wurtzite indium arsenide [P63mc, no. 186] | LDA | lowest ω_opt(Γ) (< 0 if imaginary) 38.52 1/cm
zirconium tetrachloride (ZrCl4) [P2/c, no. 13], under uniaxial strain of -1% in the [100] direction | optB88-vdW | calculated energy gap 3.31 eV
Sb2O4Se [C2/m, no. 12], pressure: 6 GPa | PBEsol | lattice constant a 8.916 angstrom | unit-cell parameter b 7.642 angstrom | c lattice constant 5.427 angstrom | mass density 4.546 g/cc | mean nearest-neighbor separation 1.997 angstrom | ⟨d⟩ from the Sb site to its 4 NNs 1.917 angstrom
Hf2Zr2C3N [R-3m, no. 166], biaxially strained by +1% in the (0001) plane | r2SCAN | average DOS within approximately ±0.2 eV of the Fermi level 0.134 states/eV per atom | E_strained − E_unstrained 4.159 meV atom⁻¹ | mean in-plane stress (negative in compression) 5.383 GPa